{"formula": "2H-phase MoSe2 (P63/mmc) with 4.17% W-for-Mo substitution (dopant concentration 6.7×10²⁰ cm⁻³)", "case": "bulk layered crystal, periodic array of neutral dopants, at the undoped r2SCAN+rVV10 lattice, no spin-orbit coupling", "xc": "LAK on r2SCAN+rVV10 geometries", "remark": "not checked against measurements", "E_V(doped) − E_V(undoped) with the host cores aligned [eV]": 0.002, "valence-band-edge spectral weight after doping [%]": 100, "VBM weight on W [%]": 2.2, "energy shift of the bottom of the conduction band on doping, with the cores of the host atoms lined up [eV]": 0.006, "fraction of spectral weight preserved at the conduction band edge [%]": 99, "proportion of the CBM wavefunction residing on W [%]": 1.0}
{"formula": "Sn-doped cubic SrTiO3 (Pm-3m) with 6.25% of the Ti sites substituted (1.0×10²¹ cm⁻³)", "case": "periodic array of neutral dopants, at the undoped r2SCAN lattice, no spin-orbit coupling", "xc": "r2SCAN", "remark": "not checked against measurements; forms that distort the whole host were lower", "E_V(doped) − E_V(undoped) with the host cores aligned [eV]": -0.023, "valence-band-edge spectral weight after doping [%]": 100, "VBM weight on Sn [%]": 0.0, "energy shift of the bottom of the conduction band on doping, with the cores of the host atoms lined up [eV]": 0.056, "fraction of spectral weight preserved at the conduction band edge [%]": 74, "proportion of the CBM wavefunction residing on Sn [%]": 0.0}
{"formula": "GaAs (F-43m) with Sc on 3.12% of the Ga sites (6.9×10²⁰ cm⁻³)", "case": "periodic array of neutral dopants, at the undoped r2SCAN lattice, no spin-orbit coupling", "xc": "TASK on r2SCAN geometries", "remark": "not checked against measurements", "E_V(doped) − E_V(undoped) with the host cores aligned [eV]": -0.071, "valence-band-edge spectral weight after doping [%]": 97, "VBM weight on Sc [%]": 3.5, "energy shift of the bottom of the conduction band on doping, with the cores of the host atoms lined up [eV]": 0.034, "fraction of spectral weight preserved at the conduction band edge [%]": 89, "proportion of the CBM wavefunction residing on Sc [%]": 0.0}
{"formula": "GaN (P63mc) with Sn on 6.25% of the N sites (2.7×10²¹ cm⁻³)", "case": "periodic array of neutral dopants, at the undoped r2SCAN lattice, no spin-orbit coupling", "xc": "r2SCAN", "remark": "not checked against measurements", "E_V(doped) − E_V(undoped) with the host cores aligned [eV]": -0.140, "valence-band-edge spectral weight after doping [%]": 64, "VBM weight on Sn [%]": 0.5, "minority-minus-majority spin splitting of the valence band maximum (VBM) [eV]": 0.006, "energy shift of the bottom of the conduction band on doping, with the cores of the host atoms lined up [eV]": -0.067, "fraction of spectral weight preserved at the conduction band edge [%]": 75}
{"formula": "Si-doped cubic BN (F-43m) with 1.56% of the N sites substituted (1.3×10²¹ cm⁻³)", "case": "periodic array of neutral dopants, at the undoped r2SCAN lattice, site symmetry 3m, no spin-orbit coupling", "xc": "TASK on r2SCAN geometries", "remark": "not checked against measurements; another form is close in energy, and other methods may prefer it", "E_V(doped) − E_V(undoped) with the host cores aligned [eV]": -0.178, "valence-band-edge spectral weight after doping [%]": 82, "VBM weight on Si [%]": 1.1, "minority-minus-majority spin splitting of the valence band maximum (VBM) [eV]": 0.028, "energy shift of the bottom of the conduction band on doping, with the cores of the host atoms lined up [eV]": -0.006, "fraction of spectral weight preserved at the conduction band edge [%]": 98}
{"formula": "P-4m2 Si3Ge doped with 1.5×10²¹ cm⁻³ Tl (4.17% of the Si sites)", "case": "ordered alloy, periodic array of neutral dopants, site beside 2 Si and 2 Ge, at the undoped r2SCAN lattice, site symmetry mm2, no spin-orbit coupling", "xc": "r2SCAN", "remark": "not checked against measurements; another form is close in energy, and other methods may prefer it", "E_V(doped) − E_V(undoped) with the host cores aligned [eV]": 0.332, "valence-band-edge spectral weight after doping [%]": 79, "VBM weight on Tl [%]": 10, "energy shift of the bottom of the conduction band on doping, with the cores of the host atoms lined up [eV]": 0.103, "fraction of spectral weight preserved at the conduction band edge [%]": 93, "proportion of the CBM wavefunction residing on Tl [%]": 1.8}
{"formula": "Bi-doped GaN (P63mc, 6.25% of N sites substituted, 2.7×10²¹ cm⁻³)", "case": "periodic array of neutral dopants, at the undoped r2SCAN lattice, no spin-orbit coupling", "xc": "r2SCAN", "remark": "not checked against measurements; the doped cell is a semimetal", "E_V(doped) − E_V(undoped) with the host cores aligned [eV]": -0.200, "valence-band-edge spectral weight after doping [%]": 64, "VBM weight on Bi [%]": 0.6, "energy shift of the bottom of the conduction band on doping, with the cores of the host atoms lined up [eV]": -0.115, "fraction of spectral weight preserved at the conduction band edge [%]": 78, "proportion of the CBM wavefunction residing on Bi [%]": 0.8}
{"formula": "R3m phase of InGaZnO4 with silicon impurities occupying 4% of the zinc lattice sites (4.9×10²⁰ per cm³)", "case": "crystal with Ga and Zn in separate layers, periodic array of neutral dopants, at the undoped r2SCAN lattice, site symmetry m, no spin-orbit coupling", "xc": "LAK on r2SCAN geometries", "remark": "not checked against measurements", "E_V(doped) − E_V(undoped) with the host cores aligned [eV]": -0.014, "valence-band-edge spectral weight after doping [%]": 82, "VBM weight on Si [%]": 0.0, "energy shift of the bottom of the conduction band on doping, with the cores of the host atoms lined up [eV]": -0.039, "fraction of spectral weight preserved at the conduction band edge [%]": 99, "proportion of the CBM wavefunction residing on Si [%]": 0.3}